LDA predicts that Sn₂Pb₂SSe₃ [P3m1] (at 4.5 GPa) has a me* of 0.16 m0.